Within PBEsol, the band of the antisymmetric N-C stretch of CH3 bonded to N (3 modes per cell) at the reacting site after the step Zn-O-H* + Hf(NMe2)4 → Zn-O-Hf(NMe2)3* + HNMe2 (earlier: ZnMe2 binds at O-H and loses Me as CH4, then H2O replaces the grafted group's Me with OH, releasing CH4) on α-cristobalite SiO₂(101) surface with 4.9 single silanol groups per nm² (1.6 nm² surface cell) (remark: not checked against measurements; the product may have lower forms) is found to have an infrared intensity I⊥ (per cell, field perpendicular to the surface plane) of 33 km/mol.